DFT results

| Formula | Space group | System | Functional | Remark | Result |
|---|---|---|---|---|---|
| NiAs-type BaO | P63/mmc | (10-10) surface, 9.7 Å film | mBEEF | doubtful: it includes the strain energy of another functional's geometry | surface energy γ 0.59 J m⁻² |
| LiIO3 | P63 | (10-10) surface, 9.4 Å film | vdW-DF-C09 | - | electron affinity 2.63 eV |
| In3PAs2 | P-3m1, No. 164 | - | MS-B86bl | doubtful | density of states within about 0.2 eV of the Fermi energy 0.496 states/eV per atom |
| PbCa2Br6(10-11) surface | P-31m, No. 162 | d_slab = 9.0 Å | r²SCAN+SOC | doubtful: it includes the strain energy of another functional's geometry | surface energy γ 0.19 J m⁻² |
| Bi10Te3 | R-3m, No. 166 | - | LDA | - | density of states within about 0.4 eV of the Fermi energy 0.168 states/eV per atom |
| SmLaN2 | P4/mmm, No. 123 | - | PBEsol | - | calculated band gap 0.00 eV |
| TiNb2Ba3O9 | P-3m1, No. 164 | - | r²SCAN | - | volume 13.5 A^3/atom |
| Mo5Ta(10-10) surface | P-3m1, No. 164 | d_slab = 7.7 Å | HSEsol+SOC | doubtful: it includes the strain energy of another functional's geometry | surface energy γ 3.64 J m⁻² |
| CuAuBa | P-6m2, No. 187 | nickel-on-gold substitution (Ni_Au), 1/8 substitution | PBEsol | doubtful | energy of substitution 1.47 eV |
| Nb2Cu3Si | P63/mmc | Ta substituting for Nb, 1 in 12 | PBEsol | - | energy of substitution 0.10 eV |
| Al2Mg6Ba | P4/mmm, No. 123 | cadmium-on-magnesium substitution (Cd_Mg) (12-fold site), 1/48 substitution | PBEsol | - | density of states within about 0.4 eV of the Fermi energy 0.442 states/eV per atom |
| Co2LaAsN | Cmcm, No. 63 | - | optPBE-vdW | - | magnetic moment per atom 0.28 μB per atom |